Within PBE0-D3(BJ)/SMD//B3LYP-D4, the aqueous cleavage of the Y-O bond of YF2(H2O)-OY(OH)2(H2O) (a cluster model of Y2O3) by F⁻ (3 further explicit waters, etchant at 1 mol/L, a path on which the metal first binds the new group) (remark: this method missed its lab check; the change with temperature is unreliable; the metal has fewer neighbors than in many solids, so may react far more easily than its film; the metal may hold too few waters; ωB97M-V's barriers on metals are below measured ones; forms with a further bridge, which can be much lower, were left out) is found to have a per-bond log10 TST rate (rate in s⁻¹) for 1 M etchant at T = 80 °C of 7.1.
Within r²SCAN on r²SCAN+rVV10 geometries, an N atom (in C7H11NZr; bonded to 2 C and Zr; accepting an H bond from O) of the adsorbed product of the step O-H* + O-Zr(C5H5)(NMe2)2* → (O)2Zr(C5H5)(NMe2)* + HNMe2 (earlier: ZrCp(NMe2)3 binds at O-H and loses NMe2 as HNMe2) on amorphous SiO2 surface with OH at an areal density of 4.1 nm⁻² (coverage = 0.69/nm2) (remark: one small patch, and a learned potential made the glass; the surface is metastable, as it has a lower form; the product may have lower forms) is found to have a ground-state QTAIM charge of N of -1.29 e, a final-state Bader charge of N, including the core-hole charge of -1.21 e and a number of electrons gained by the adsorbate on core-hole formation from Bader analysis, which overestimates the charge transfer of 0.19.
the intermediate in the aqueous cleavage of the P-O bond of PO(OH)2-OPO(OH)2 (a cluster model of phosphosilicate glass) by acid hydrolysis with H3O⁺ (3 further explicit waters, etchant at 1 mol/L, associative path; at this point: adduct) was studied in ωB97M-V/SMD//B3LYP-D4, where its P-O WBO (bond to leaving group) equals 0.59, its intrinsic atomic orbital (IAO) charge on the P center equals 2.25 e and its IAO charge on the leaving O equals -0.96 e.
an Au atom occupying an Ta site in amorphous Ru50Ta50 (mean across local environments, one per site) was studied in DFT (r2SCAN) (remark: not checked against measurements; a learned potential made the glass; only 2 sites gave a value; sites were chosen for an easy hop of the host's atom), where its binding energy with an adjacent tantalum vacancy, positive when binding is favorable equals 0.11 eV and its Em into a neighbouring V_Ta equals 0.79 eV.
Tetrakis(dimethylamido)hafnium adsorbed on a full inhibitor layer of bis(dimethylamino)dimethylsilane (bound by SiMe2(NMe2)2 + H* → SiC4H12N* + C2H7N; 2.3 per nm²) on hydroxylated monoclinic ZrO2(-111), with 4.5 bridging OH per nm² (1.33 nm² cell, gas at 10 Pa) was studied in transition-state theory on r²SCAN+rVV10 (remark: not checked against measurements; the reference layer relaxed to a lower form; with estimated vibrations), where its common logarithm of the fraction of sites occupied by the intact molecule at equilibrium at 250 °C, disregarding reactions equals -10.6.
Sc on C's site in C in Fd-3m (charge +1, no free-carrier scattering) was studied in r²SCAN + T-matrix and Boltzmann transport (remark: this method missed its lab check on dopants that give free carriers; rough, as it's largely extrapolated to long waves; rough, as its electronic state depends on the k-points), where its lattice thermal conductivity at 300 K for a defect concentration of 1 × 10²¹ cm⁻³ equals 138 W m⁻¹ K⁻¹.
Within DFT (r2SCAN), one additional H atom incorporated in an amorphous MoN matrix (in one cell, at the highest saddle of the easiest endless path, with nearby atoms N 1.63, Mo 1.76, Mo 1.95, Mo 2.18 Å away) (remark: a learned potential made the glass) is found to have a H Bader charge of -0.23 e, an approximate partial volume of H of 1.7 Å^3 and a largest displacement of any host atom (here N) of 0.16 angstrom.
Within optB88-vdW//rev-vdW-DF2, SiH3SiH2(a) → SiH3(a) + SiH2(a) on the molybdenum (110) surface (remark: not checked against measurements) is found to have a ΔE of reaction with adsorbates at infinite separation of -1.53 eV.
Within r²SCAN on r²SCAN+rVV10 geometries, an O atom (in Cl2HMoO; bonded to Mo) of reacted MoO2Cl2 (split into Cl2HMoO (with H from the slab, on Si) and O (on Si)) on Si(100)-(2×1):H with H–Si–Si–H dimers (coverage = 0.85/nm2) (remark: other products may be lower; less sure, as electrons probably drifted into a level that the hole pulls down) is found to have a final-state Bader charge of O, including the core-hole charge of -0.52 e and a number of electrons gained by the adsorbate on core-hole formation from Bader analysis, which overestimates the charge transfer of 0.60.
Within r²SCAN+rVV10 with HSE06 band edges + a polaron self-interaction correction, a lanthanum substitutional on germanium in cristobalite-like germanium(IV) selenide in #122 (remark: less sure for a partly filled d or f shell; a charge may not be stable; this method missed its lab check) is found to have an acceptor ionization energy (0/-1) of 0.88 eV and an E_CBM - E(0/-1) of 1.49 eV.
the surface reaction cyclo[C(CHCH3)CHCHCHCH](ads) → cyclo[C(CHCH2)CHCHCHCH](ads) + H(ads) on Rh(111) was studied in RPBE//rev-vdW-DF2 (remark: not checked against measurements), where its ΔE of reaction with adsorbates at infinite separation equals 0.04 eV.
an isolated slab with 5 metal-atom layers built from bulk ferroelectric Pca21 Hf0.5Zr0.5O2 in the (111) orientation ((1×2) slab polarized along c, alternating planes of hafnium and zirconium, 1 O²⁻ per 91 Å² cell taken from the negative face and placed on the positive face) was studied in r²SCAN+rVV10 (remark: not checked against measurements), where its polar displacement at the film center normalized to the bulk value (along the bulk polar direction) equals 104 %, its magnitude of the in-plane cation–anion polar displacement at the film center equals 0.242 angstrom and its out-of-plane cation displacement relative to the anions at the slab centre (towards the positive face) equals 0.180 angstrom.
Bis(cyclopentadienyl)ruthenium adsorbed on a full inhibitor layer of pyridine (bound by pyridine → C5H4N* + ½ H2; 4.7 per nm²) on Cu(111) (clean surface) (slab cell with a surface area of 1.48 nm²) was studied in transition-state theory on rev-vdW-DF2//r²SCAN+rVV10 (remark: not checked against measurements; with estimated vibrations), where its Arrhenius activation energy of molecular desorption at 250 °C equals 0.40 eV, its 150 °C rate constant for desorption as the intact molecule, as log10(k/s⁻¹) equals 11.5, its 250 °C rate constant for desorption as the intact molecule, as log10(k/s⁻¹) equals 12.4 and its 350 °C rate constant for desorption as the intact molecule, as log10(k/s⁻¹) equals 13.0.
the rock-salt phase of AlN containing 4.17 at.% Ti (cation basis) and 4.17 at.% C (anion basis) (σ = 0, single SQS configuration, Al46Ti2C2N46) was studied in DFT (PBEsol) (remark: the same calculation in r2SCAN+rVV10 missed its lab check), where its relative energy (wurtzite phase = 0) equals 188.1 meV per formula unit.
Within DFT (r2SCAN), Ce-alloyed polar Pca2₁ ZrO2 with Ce on 18.8% of cation sites (zero stress, single Zr26Ce6O64 SQS, homogeneous polarization switching via Pbcm, O ions crossing the cation planes) (remark: not checked against measurements) is found to have a polarization reversal barrier of 133.0 meV per formula unit, an energy of the switched state referenced to the as-built state, dopants staying on the same sites of 1.1 meV per formula unit and a half the switched polarization along c of 75.7 μC cm⁻².
Within ωB97X-D3(BJ), the gas-phase oxidative addition RhCl(PF3)2 + N2H4 → Rh(NH2)2Cl(PF3)2 (remark: a species has a lower, rearranged form; the path may end in a higher isomer of the product; a species is a high-lying triplet, not what would really form) is found to have an entropy change of the reaction at 298 K and 1 bar of -148.9 J/(mol K) and a ΔZPVE from reactants to products of -7.6 kJ mol⁻¹.
Within ωB97X-D3(BJ), gaseous GeOCl⁺ (singlet, cation of: chlorooxogermanium) is found to have a germanium–oxygen distance of 1.589 angstrom, a germanium–chlorine distance of 2.006 angstrom and a θ(Cl–Ge–O) of 180 deg.
Within ωB97M-V//ωB97X-D3(BJ), cleavage of the VBr2–O bond in gas-phase VOBr2 (remark: not checked against measurements; unsure, as CCSD(T) disagrees) is found to have a bond dissociation energy (BDE) at 0 K of 5.44 eV.
Within ωB97M-V//ωB97X-D3(BJ), the gas-phase ligand-exchange reaction SiCl4 + SiH2I2 → SiCl3I + SiH2ClI (remark: not checked against measurements) is found to have a Δ‡H at 298 K (singlet PES, referenced to separated reactants) of 183.2 kJ mol⁻¹.
Within CCSD(T)//PBE0-D3(BJ), the gas-phase reaction [Ag(OH)]2 → 2 Ag(OH) (remark: not checked against measurements) is found to have a dissociation enthalpy (T = 298 K) of 174.4 kJ mol⁻¹.
the reaction ZrCl2* → ZrCl* + Cl* on Si-terminated ZrSi2(021) (axes c < a < b) was studied in RPBE//rev-vdW-DF2 (remark: this method puts whole depositions too far uphill), where its ΔE of reaction with adsorbates at infinite separation equals 0.01 eV.
Within hybrid DFT (HSE06), Sc5Pt9Si7 in P-6 (r2SCAN structure) is found to have a specific Sharvin conductance, (0001) plane of 0.146 ×10¹⁵ S/m², a specific Sharvin conductance, (10-10) plane of 0.0825 ×10¹⁵ S/m², a specific Sharvin conductance, (11-20) plane of 0.0831 ×10¹⁵ S/m² and a specific Sharvin conductance, (10-11) plane of 0.138 ×10¹⁵ S/m².
Within RPBE on r²SCAN geometries, Zn on Cu's site in CuAl2 in I4/mcm (remark: not checked against measurements) is found to have a defect formation energy of dissolved Zn, chemical potentials fixed by bulk Zn and bulk Cu of 0.56 eV.
An O atom (bonded to 2 Ga and 1 Zn; 2.88 Å from the defect) at interstitial H (charge +1; as a hydroxyl; nearest metals Ga at 2.5 Å, Ga at 2.6 Å, Zn at 2.6 Å, In at 2.7 Å and Ga at 2.9 Å) in low-density non-crystalline InGaZnO4 (mass density 5.24 g/cm³) was studied in DFT (r2SCAN) (remark: such values missed their lab check; a learned potential made the glass), where its C_Q(¹⁷O) equals 5.90 MHz and its EFG asymmetry parameter η equals 0.30.